Computed values

- BaSrF4 in Pmn21, +1.2% shear strain between [010] and [100]: GGA-PBE average nearest-neighbor distance 2.522 Å, minimum distance from Sr to its nearest neighbors 2.454 Å, longest Sr–neighbour distance in the first coordination sphere 2.689 Å
- orthorhombic Ti3Sn, under biaxial strain of +2% in the (010) plane, other dimensions fixed: GGA-PBE average nearest-neighbor distance 2.896 Å, minimum distance from Ti to its nearest neighbors 2.851 Å, longest Ti–neighbour distance in the first coordination sphere 3.054 Å
- orthorhombic HfWO5 in Pmn21, orthorhombic, -3.6% axial strain along [100] at fixed cross-section: GGA-PBE average nearest-neighbor distance 1.891 Å, minimum distance from W to its nearest neighbors 1.772 Å, longest W–neighbour distance in the first coordination sphere 2.176 Å
- monoclinic NaAuBr3 in C2/m, monoclinic, +2.25% [001]/[010] shear strain: GGA-PBE average nearest-neighbor distance 2.586 Å, minimum distance from Au to its nearest neighbors 2.477 Å, longest Au–neighbour distance in the first coordination sphere 2.524 Å
- monoclinic CoMoGe2 in P21, monoclinic, +2% axial strain along [010] at fixed cross-section: GGA-PBEsol average nearest-neighbor distance 2.416 Å, minimum distance from Co to its nearest neighbors 2.364 Å, longest Co–neighbour distance in the first coordination sphere 3.045 Å
- rhombohedral B2NP in R3m, rhombohedral, under biaxial strain of +3% in the (0001) plane, other dimensions fixed: GGA-PBE average nearest-neighbor distance 1.720 Å, minimum distance from P to its nearest neighbors 1.891 Å, longest P–neighbour distance in the first coordination sphere 1.968 Å
- monoclinic TiVO4 in Pc, monoclinic, +1.5% axial strain along [001] at fixed cross-section: GGA-PBE average nearest-neighbor distance 1.850 Å, minimum distance from V to its nearest neighbors 1.847 Å, longest V–neighbour distance in the first coordination sphere 2.062 Å
- trigonal Sc2GaN3 in P3m1, trigonal, at the lattice parameters of In2GaN3: GGA-PBEsol average nearest-neighbor distance 2.065 Å, average Sc-site bond length (4 nearest neighbors) 2.115 Å
- rhombohedral TlInGeCl3I3 in R3m, rhombohedral, under biaxial strain of -3% in the (0001) plane, other dimensions fixed: rev-vdW-DF2 average nearest-neighbor distance 2.725 Å, minimum distance from Ge to its nearest neighbors 2.333 Å, longest Ge–neighbour distance in the first coordination sphere 2.333 Å
- orthorhombic CdSeO3 (cadmium selenite) in Pnma, orthorhombic, +3.38% [010]/[100] shear strain: GGA-PBEsol average nearest-neighbor distance 1.843 Å, minimum distance from Se to its nearest neighbors 1.728 Å, longest Se–neighbour distance in the first coordination sphere 1.744 Å
- NaLaTi2O6 in P4/mmm, +1.8% shear strain between [100] and [001]: GGA-PBE average nearest-neighbor distance 2.095 Å, minimum distance from Ti to its nearest neighbors 1.894 Å, longest Ti–neighbour distance in the first coordination sphere 2.042 Å
- 1T-hafnium disulfide, under biaxial strain of +3% in the (0001) plane, other dimensions fixed: PBE+D3(BJ) average nearest-neighbor distance 2.561 Å, minimum distance from S to its nearest neighbors 2.561 Å, longest S–neighbour distance in the first coordination sphere 2.561 Å
- ZrN in Fm-3m, on the lattice of NbN: GGA-PBEsol average nearest-neighbor distance 2.189 Å, average Zr-site bond length (6 nearest neighbors) 2.189 Å
- Ba2HfZrO6 in P4/mmm, +4.5% uniaxial strain along [100], other dimensions held: GGA-PBE average nearest-neighbor distance 2.298 Å, minimum distance from O to its nearest neighbors 2.109 Å, longest O–neighbour distance in the first coordination sphere 2.170 Å
- rhombohedral PbSnP2 in R3m, rhombohedral, at the lattice parameters of PbSnAs2: PBE+D3(BJ) average nearest-neighbor distance 2.599 Å, average P-site bond length (first coordination sphere) 2.665 Å
- trigonal InGaPSb in P3m1, trigonal, under biaxial strain of +1.6% in the (0001) plane, other dimensions fixed: GGA-PBE average nearest-neighbor distance 2.621 Å, minimum distance from P to its nearest neighbors 2.590 Å, longest P–neighbour distance in the first coordination sphere 2.590 Å
- monoclinic YScSi2O7 in C2, monoclinic, under biaxial strain of +2% in the (001) plane, other dimensions fixed: GGA-PBE average nearest-neighbor distance 1.757 Å, minimum distance from Si to its nearest neighbors 1.652 Å, longest Si–neighbour distance in the first coordination sphere 1.659 Å
- orthorhombic NbNH in Pmn21, orthorhombic, at the lattice parameters of NbNF: r²SCAN average nearest-neighbor distance 1.914 Å, average H-site bond length (2 nearest neighbors) 2.010 Å
- tetragonal Pt6InAs in P4/mmm, tetragonal, at the lattice parameters of Pt6InSb: GGA-PBE average nearest-neighbor distance 2.851 Å, average As-site bond length (12 nearest neighbors) 2.854 Å
- hexagonal Sc2ZrN2S2 in P-6m2, hexagonal, at the lattice parameters of In2ZrN2S2: GGA-PBE average nearest-neighbor distance 2.415 Å, average Sc-site bond length (7 nearest neighbors) 2.607 Å
- Cs2Sn2Br3I3 in Cmmm, -1.5% uniaxial strain along [100], other dimensions held: GGA-PBEsol average nearest-neighbor distance 3.123 Å, minimum distance from Cs to its nearest neighbors 3.838 Å, longest Cs–neighbour distance in the first coordination sphere 4.895 Å
- orthorhombic C (carbon) in Fmmm, orthorhombic, +4.5% [010]/[001] shear strain: rVV10 average nearest-neighbor distance 1.426 Å, minimum distance from C to its nearest neighbors 1.426 Å, longest C–neighbour distance in the first coordination sphere 1.427 Å
- WPI, two-dimensional crystal, biaxially strained in plane by +1.5%: GGA-PBE average nearest-neighbor distance 2.580 Å, thickness d from the bottommost to the topmost atom 3.417 Å, minimum distance from W to its nearest neighbors 2.424 Å, longest W–neighbour distance in the first coordination sphere 2.424 Å
- orthorhombic WNbO4 in Cmmm, orthorhombic, at the lattice parameters of WTiO4: GGA-PBE average nearest-neighbor distance 1.962 Å, average Nb-site bond length (6 nearest neighbors) 2.021 Å